MgPb2I6 (C2/m, No. 12) / PET-MAD-S 1.6+D3(BJ) (machine-learned potential) (remark: without LO-TO splitting) / top optical phonon 201 cm⁻¹
Ga2B5As2Sb5 (R3m, No. 160) / DFT (r2SCAN) / lowest optical phonon at the zone centre (negative if imaginary) 36.55 cm⁻¹
Ba4ZrSnO8 (Cmmm, No. 65) / rigid-ion Morse (force field) / shear modulus (Hill average) 51.01 GPa / Young's modulus (Hill average) 131.7 GPa / highest zone-centre vibration of the computed cell 862.0 cm⁻¹ / Poisson's ratio (Hill average) 0.291 / longitudinal speed of sound in a polycrystal 5.241 km/s / transverse speed of sound in a polycrystal 2.844 km/s
PdAl (P213), +0.75% shear strain between [110] and [001] / MEAM (force field) / lowest optical phonon at the zone centre (negative if imaginary) 92.60 cm⁻¹